Simulation summary

- rhombohedral Ti₂GeN in R3̄m, #166, (112̄0) surface, 9.0 Å film: HSE06 hybrid DFT electronic DOS in a window of about ±0.2 eV centered on the Fermi energy 0.466 states/eV per atom
- tetragonal Hf₄Ru₅Sn in P4/mmm, #123, (101) surface, 9.5 Å film: HSE06 hybrid DFT electronic DOS in a window of about ±0.2 eV centered on the Fermi energy 0.257 states/eV per atom
- Au₄Cu₅Zn, (100) film, about 13 Å thick (on the ordered crystal's own axes): DFT (PBEsol) (remark: doubtful) electronic DOS in a window of about ±0.2 eV centered on the Fermi energy 0.300 states/eV per atom
- orthorhombic Mg₅Rh₆Cu in Immm, #71, (001) surface, 19.4 Å film: r2SCAN+SOC electronic DOS in a window of about ±0.2 eV centered on the Fermi energy 0.873 states/eV per atom
- orthorhombic MgZr₂N₃ in Pnma, #62, (001) surface, 4.8 Å film: HSE06 hybrid DFT electronic DOS in a window of about ±0.2 eV centered on the Fermi energy 0.253 states/eV per atom
- orthorhombic HfRuSi in Pnma, #62, (100) surface, 6.4 Å film: DFT (PBEsol) electronic DOS in a window of about ±0.2 eV centered on the Fermi energy 0.987 states/eV per atom
- Hf₃RhCu₂, (110) film, about 9 Å thick ({110} on the underlying cubic axes): rev-vdW-DF2 electronic DOS in a window of about ±0.2 eV centered on the Fermi energy 0.899 states/eV per atom
- NaZrS2 in R-3m, (11-20) surface, 7.2 Å film: TM electronic DOS in a window of about ±0.2 eV centered on the Fermi energy 0.370 states/eV per atom
- rhombohedral RuPt₂Al₄ in R3̄m, #166, (101̄1) surface, 10.8 Å film: HSE12s+SOC electronic DOS in a window of about ±0.2 eV centered on the Fermi energy 0.322 states/eV per atom
- Heusler MgNi₂In in Fm3̄m, #225, (110) surface, 4.3 Å film: MGGAC electronic DOS in a window of about ±0.2 eV centered on the Fermi energy 0.598 states/eV per atom
- NiAs-type AlP, (101̄0) surface, 18.6 Å film: rVV10 electronic DOS in a window of about ±0.2 eV centered on the Fermi energy 0.211 states/eV per atom
- AmP in Fm-3m, (001) surface, 14.0 Å film: r2SCAN meta-GGA electronic DOS in a window of about ±0.2 eV centered on the Fermi energy 1.483 states/eV per atom, spin polarisation near the Fermi level 99.70 %, largest local magnetic moment (spin contribution) 6.267 Bohr magnetons
- hexagonal TiRhP in P6̄2m, #189, (101̄0) surface, 21.5 Å film: DFT (PBEsol) electronic DOS in a window of about ±0.2 eV centered on the Fermi energy 0.780 states/eV per atom
- VCo₄Ga₃, (100) film, about 8 Å thick ({110} on the underlying cubic axes): DFT (PBEsol) electronic DOS in a window of about ±0.2 eV centered on the Fermi energy 0.668 states/eV per atom, largest local magnetic moment (spin contribution) 0.000 Bohr magnetons
- tetragonal Ni₂AgSi in P4/mmm, #123, (110) surface, 9.7 Å film: DFT-LDA electronic DOS in a window of about ±0.2 eV centered on the Fermi energy 0.406 states/eV per atom
- tetragonal Nb₅S₂ in I4/mmm, #139, (110) surface, 7.1 Å film: BLYP electronic DOS in a window of about ±0.2 eV centered on the Fermi energy 1.026 states/eV per atom
- Sn3TeSe3 in P21/m, (100) surface, 8.8 Å film: DFT-LDA electronic DOS in a window of about ±0.2 eV centered on the Fermi energy 0.292 states/eV per atom
- V2Fe in P-3m1, (10-10) surface, 14.0 Å film: DFT-LDA electronic DOS in a window of about ±0.2 eV centered on the Fermi energy 0.936 states/eV per atom
- TaV₅W₆, (001) film, about 13 Å thick ({110} on the underlying cubic axes): DFT (PBEsol) electronic DOS in a window of about ±0.2 eV centered on the Fermi energy 0.873 states/eV per atom
- ScZr4In in Cmmm: WC electronic DOS in a window of about ±0.2 eV centered on the Fermi energy 1.171 states/eV per atom
- URhIn in P-62m: r2SCAN meta-GGA electronic DOS in a window of about ±0.2 eV centered on the Fermi energy 1.138 states/eV per atom, spin polarisation near the Fermi level 39.87 %, largest local magnetic moment (spin contribution) 2.265 Bohr magnetons
- CaMgIn in Pnma, (100) surface, 7.7 Å film: SCAN+rVV10 electronic DOS in a window of about ±0.2 eV centered on the Fermi energy 0.574 states/eV per atom
- tetragonal MoCr₃Rh₄ in I4/mmm, #139, (100) surface, 5.6 Å film: DFT-LDA (remark: not the ground state; doubtful) electronic DOS in a window of about ±0.2 eV centered on the Fermi energy 1.320 states/eV per atom, spin polarisation near the Fermi level 5.01 %, largest local magnetic moment (spin contribution) 2.621 Bohr magnetons
- Rh₈Pt, (110) film, about 11 Å thick ({100} on the underlying cubic axes), with Au for the outermost Rh: r2SCAN meta-GGA electronic DOS in a window of about ±0.2 eV centered on the Fermi energy 1.156 states/eV per atom
- tetragonal CaRh₂GeP in I4mm, #107, (100) surface, 4.0 Å film: DFT (PBEsol) electronic DOS in a window of about ±0.2 eV centered on the Fermi energy 0.566 states/eV per atom
- trigonal Au₂ZnGa₂ in P3̄m1, #164: r2SCAN meta-GGA electronic DOS in a window of about ±0.2 eV centered on the Fermi energy 0.265 states/eV per atom
- tetragonal Ti₃Cu₂ in I4/mmm, #139, (110) surface, 6.5 Å film: DFT-LDA electronic DOS in a window of about ±0.2 eV centered on the Fermi energy 1.062 states/eV per atom
- monoclinic TaW₂Mo₈ in C2/m, #12, (110) surface, 4.1 Å film: EV93 electronic DOS in a window of about ±0.2 eV centered on the Fermi energy 0.937 states/eV per atom
- hexagonal ZrO, (101̄0) surface, 16.7 Å film: HSE06 hybrid DFT electronic DOS in a window of about ±0.2 eV centered on the Fermi energy 0.251 states/eV per atom
- Mg₂ZnSi, (010) film, about 8 Å thick (on the ordered crystal's own axes), with Ca for the outermost Mg: BEEF-vdW electronic DOS in a window of about ±0.2 eV centered on the Fermi energy 0.494 states/eV per atom
- trigonal Co₂N in P3̄1m, #162: WC electronic DOS in a window of about ±0.2 eV centered on the Fermi energy 0.956 states/eV per atom
- trigonal Sr₂Ag₆Sn in P3̄m1, #164: HSE06 hybrid DFT electronic DOS in a window of about ±0.2 eV centered on the Fermi energy 0.388 states/eV per atom